1. unsupported (111) nanosheet comprising 4 cationic layers of orthorhombic Pca21-ZrO$_{2}$, polar c axis, 46 Å² surface cell with 4 H$_{2}$O adsorbed per face and 1 H⁺ moved from the P+ face to the P− face: r2SCAN+rVV10 (remark: not checked against measurements) percentage change from bulk in the separation of cation layers 1 and 2 (labelled from the positively polarised face) -0.6 %, percentage change from bulk in the separation of cation layers 2 and 3 (labelled from the positively polarised face) -0.3 %, percentage change from bulk in the separation of cation layers 3 and 4 (labelled from the positively polarised face) -0.4 %
2. a free-standing (-101) film of 8 cation layers cut from monoclinic (P21/c) HfO2, with 1 × (O added as a peroxide) on each face per 35 Å² cell: r2SCAN+rVV10 (remark: not checked against measurements) percent change in the distance between cation planes 1 and 2 with respect to the bulk (counting inward from each surface and averaging the two) -7.2 %, percent change in the distance between cation planes 2 and 3 with respect to the bulk (counting inward from each surface and averaging the two) 2.8 %, percent change in the distance between cation planes 3 and 4 with respect to the bulk (counting inward from each surface and averaging the two) 1.0 %, percent change in the distance between cation planes 4 and 5 with respect to the bulk (counting inward from each surface and averaging the two) -0.1 %